## reaction Mo(C6H6)* → Mo* + C6H6* on Mo(110) precovered with 4.5 CN per nm², lateral cell area: 1.12 nm²
r²SCAN+rVV10//rev-vdW-DF2 results
remark: the same calculation in rev-vdW-DF2 missed its lab check on clean surfaces' barriers; the layer rearranges into a higher form than its reference, and a lower one may exist; the clean surface was searched harder than the layer; only an estimate, as no saddle converged; it binds differently on the clean surface
transition-state energy relative to that on the clean surface, both referenced to the gas phase: 1.95 eV

## reaction Ru(EtCp)(dmpd)* → Ru(CH3C(CH)CHC(CH2)CH3)(EtCp)* + H* on Ru(0001) precovered with 7.5 NH per nm², 1.59 nm² cell, dmpd: 2,4-dimethylpentadienyl
rev-vdW-DF2 results
remark: this method missed its lab check on clean surfaces' barriers; it binds differently on the clean surface
transition-state energy relative to that on the clean surface, both referenced to the gas phase: 0.93 eV

## C$_2$H$_2$* → 2 CH* on CHC-precovered Rh(111) (3.0 CHC/nm²), lateral cell area: 1.01 nm²
r²SCAN+rVV10//rev-vdW-DF2 results
remark: the same calculation in rev-vdW-DF2 missed its lab check on clean surfaces' barriers; the slab's lower magnetic state isn't used; the clean surface's value is doubtful
transition-state energy relative to that on the clean surface, both referenced to the gas phase: 0.43 eV